## beta-silicon nitride (P63/m), zinc-on-silicon substitution, charge 0, spin 1, about Cs symmetry, nucleus: N with 2 Si at 1.73 Å and 1 Zn at 1.99 Å, 3.05 Å from the atom with the most spin
r²SCAN on HSE06 geometries results
¹⁴N quadrupole coupling constant e²qQ/h: 2.94 MHz
Voronoi spin population of the atom: 0.545 electrons

## wurtzite AlN (P63mc), interstitial N, charge +2, spin 1/2, about C1 symmetry, nucleus: N with 4 Al at 1.82 to 1.91 Å, 2.84 Å from the atom with the most spin
HSE06 results
remark: the sign means little, as η is near 1
¹⁴N quadrupole coupling constant e²qQ/h: 0.35 MHz
electric field gradient asymmetry parameter: 0.94